Computed values

At the r²SCAN level, tetragonal thorium nitride chloride (ThNCl) (P4/nmm) shows an ab-plane hole mass of 0.80 m0.
According to r²SCAN, Y2Cr4Ga3C3 (C2/c) has an yttrium 4d density of states at the Fermi energy per eV per yttrium atom of 0.25, a chromium 3d density of states at the Fermi energy per eV per chromium atom of 0.70, a gallium 4s density of states at the Fermi energy per eV per gallium atom of 0.024, a gallium 4p density of states at the Fermi energy per eV per gallium atom of 0.18 and a carbon 2p density of states at the Fermi energy per eV per carbon atom of 0.17.
According to r²SCAN, tetragonal SrRhPF (P4/nmm) has a mean Bader charge on strontium atoms of 1.60 e, a mean Bader charge on rhodium atoms of -0.23 e, a mean Bader charge on phosphorus atoms of -0.51 e and a mean Bader charge on fluorine atoms of -0.86 e.
According to r²SCAN, triclinic C$_{6}$H$_{12}$N$_{2}$O$_{7}$Te (P$\bar{1}$) has a r2SCAN E$_{g}$ w/o SOC of 3.43 eV.
According to r2SCAN+U, monoclinic NiFeV$_{4}$O$_{12}$ (C2) has an opposite-spin valence band edge below the VBM of 1.38 eV and a CBM offset between the two spin channels of 0.03 eV.
According to r²SCAN, tetragonal MoFeAl$_{2}$ (P4/mmm) has a Fe–Al nearest-neighbor distance of 2.57 Å and a Mo–Mo nearest-neighbor distance of 2.73 Å.
According to r2SCAN shifted to the HSE06 gap, trigonal Ca$_{2}$MgS$_{3}$ (P$\bar{3}$m1) has a refractive index in the long-wavelength limit of 2.16, an ε$_{∞}$ of 4.67, a real part of the complex refractive index at 589 nm of 2.24, a birefringence in the long-wavelength limit of 0.003, a birefringence Δn at 589 nm of 0.004 and an Abbe coefficient of 22.
According to r²SCAN, orthorhombic MgGa$_{4}$Al$_{3}$ (Pmma) has a gallium 4s density of states at the Fermi energy per eV per gallium atom of 0.12, a gallium 4p density of states at the Fermi energy per eV per gallium atom of 0.26 and an aluminum 3p density of states at the Fermi energy per eV per aluminum atom of 0.22.
According to HSE, trigonal AsTeBr (P3m1) has a computed energy band gap of 1.44 eV.
At the r2SCAN+rVV10 level, triclinic potassium trithiostannate (K$_{2}$SnS$_{3}$) (P$\bar{1}$) shows a 3p orbital population per K atom (occupied states) of 6.0, a normalized first moment of the occupied K 3p projected density of states about the VBM of -12.56 eV, a 5s orbital population per Sn atom (occupied states) of 1.1, a normalized first moment of the occupied Sn 5s projected density of states about the VBM of -7.73 eV, a 5p orbital population per Sn atom (occupied states) of 2.0 and a 3p orbital population per S atom (occupied states) of 4.9.
According to r2SCAN+rVV10, tetragonal In$_{2}$SnS (I$\bar{4}$2d) has a formation energy per atom of -0.28 eV per atom.
At the r2SCAN+rVV10 shifted to the HSE06 gap level, triclinic AuSnF$_{6}$ (P$\bar{1}$) shows a refractive index in the long-wavelength limit of 1.62, an ε$_{∞}$ of 2.61, a real part of the complex refractive index at 589 nm of 1.65, a birefringence in the long-wavelength limit of 0.101, a birefringence Δn at 589 nm of 0.123 and an Abbe coefficient of 23.
At the r²SCAN level, hexagonal Hf$_{4}$CuGaC$_{2}$ (P$\bar{6}$m2) shows a N(E$_{F}$) including spin-orbit coupling of 0.48 per eV per atom.
According to r²SCAN, monoclinic CaTi$_{2}$F$_{10}$ (C2) has a magnitude of e²qQ/h at the Ti site of 51.8 MHz and a highest Ti NQR frequency of 10.9 MHz.
According to r²SCAN, monoclinic La$_{4}$CuO$_{7}$ (C2/m) has an elastic tensor component C$_{46}$ of -21.9 GPa.
According to r²SCAN, monoclinic CaAg(SeO$_{3}$)$_{2}$ (C2/c) has a computed energy band gap of 0.71 eV.
According to HSE, Rb4I2BrCl (P2/m) has a computed energy band gap of 4.85 eV.
According to r2SCAN+rVV10, monoclinic C$_{10}$H$_{8}$Br$_{2}$N$_{2}$Pd (C2/c) has a 2p orbital population per C atom (occupied states) of 2.7, a normalized first moment of the occupied C 2p projected density of states about the VBM of -5.31 eV, a 4p orbital population per Br atom (occupied states) of 5.5 and a normalized first moment of the occupied Br 4p projected density of states about the VBM of -1.28 eV.
At the r²SCAN level, cubic Mg$_{16}$GaAl$_{12}$ (I$\bar{4}$3m) shows a formation energy per atom of 0.00 eV per atom.
At the r²SCAN level, tetragonal CaY$_{3}$Pd$_{4}$ (P4/mmm) shows a spectral width of the hyperbolic regime of 0.00 eV and an average interband dielectric loss factor ε″ over the 800–2500 nm band of 12.
According to r²SCAN, monoclinic Ca$_{2}$Au$_{2}$Ga$_{3}$ (C2/m) has a V/N of 20.5 A^3/atom.
At the r²SCAN level, cubic Rb2GeF6 (Fm-3m) shows an E$_{hull}$ of 0.0 meV atom⁻¹, an atomization energy per atom of 4.18 eV per atom and a density of 3.86 g cm⁻³.
According to r2SCAN+rVV10, monoclinic K$_{3}$LaY$_{2}$Te$_{6}$ (C2/m) has a CBM effective mass of 0.54 m0.
According to r2SCAN+rVV10, CuMnTeSe (R3m) has a magnetic moment per atom of 0.00 μ_B/atom.
According to r2SCAN+rVV10 shifted to the HSE06 gap, orthorhombic cesium selenide (Cs$_{2}$Se) (Fdd2) has an energy at which direct absorption first reaches 1 per micrometre of 3.10 eV, a computed absorption onset relative to the band gap of 0.29 eV, an energy at which direct absorption first reaches 10 per micrometre of 3.66 eV, a direct optical absorption coefficient α at λ = 589 nm of 0.00 per μm and a theoretical maximum power conversion efficiency of a 0.5 μm thick solar cell from direct absorption of 3.1 %.
At the r²SCAN level, Zr2Rh3Ir3 (Pmmm) shows a resistivity–mean free path product along the worst axis of 10.3 ×10⁻¹⁶ Ω m².
At the r²SCAN level, rhombohedral Na$_{2}$LiScCl$_{6}$ (R3) shows a m$_{e}$* (∥ ab) of 16 m0 and an electron m* (∥ c) of 19 m0.
According to r²SCAN, rhombohedral K$_{6}$CuF$_{12}$ (R$\bar{3}$) has an E$_{hull}$ of 47 meV atom⁻¹, an atomization energy per atom of 3.30 eV per atom and a density of 2.55 g cm⁻³.
At the r2SCAN+rVV10 level, rhombohedral Ba$_{8}$CuAu$_{3}$ (R$\bar{3}$m) shows a compression modulus of 13 GPa.
At the r²SCAN level, orthorhombic YGe$_{2}$ (Cmcm) shows a mean Bader charge on yttrium atoms of 1.64 e and a mean Bader charge on germanium atoms of -0.82 e.
At the r2SCAN+rVV10 level, orthorhombic LiPb$_{2}$SbSe$_{4}$ (Imma) shows a computed energy band gap of 0.00 eV.
At the r²SCAN level, tetragonal ThPuH$_{5}$ (P4/mmm) shows a Th–H nearest-neighbor distance of 2.32 Å, a H–H nearest-neighbor distance of 2.38 Å and a Pu–H nearest-neighbor distance of 2.38 Å.